Computed values

DFT-r2SCAN predicts that PbTe2 [I4/mcm] has a net spin moment of 0.00 μB per atom.
r²SCAN+rVV10 predicts that Dy2CdS4 [Fd-3m] (remark: 4f moments left out) has a net spin moment of 0.00 μB per atom.
DFT-r2SCAN predicts that Bi3SiO7 [P63] (remark: the magnetic order is undecided) has a net spin moment of 0.09 μB per atom.
r²SCANh predicts that Al4V2O9 [P-3c1] has a net spin moment of 0.00 μB per atom.